Simulation summary

Crystal, Space group, System, Functional, Remark, Result
Sn3S4Se2, C2/m, "uniaxial [010] strain of -4.5%, laterally clamped", PBEsol+D3(BJ), -, calculated smallest direct gap 0.918 eV
Sn3Si5, R3m, 2 GPa, BLYP, -, density of states within about 0.2 eV of the Fermi level 0.032 states/eV per atom
InPt2Si2, C2/m, -, PET-OMAD-S (machine-learned potential), -, shear modulus (Hill average) 49.06 GPa; Young's modulus (Hill average) 132.2 GPa; Poisson's ratio (Hill average) 0.347; longitudinal speed of sound in a polycrystal 4.364 km/s; transverse speed of sound in a polycrystal 2.112 km/s; elastic Debye temperature 275.1 K
InGaPSb, Pmm2, -, r²SCAN, without LO-TO splitting, top optical phonon 318 cm-1